Computed values

Formula	Symmetry	Method	Frequency of the lowest Γ-point optical mode (negative values denote imaginary frequencies) [1/cm]
Ta2Nb3Pd	Cmmm, orthorhombic	PBEsol	105.0
In4AlN4As	R3m, rhombohedral	MACE-MPA-0 (machine-learned potential)	30.71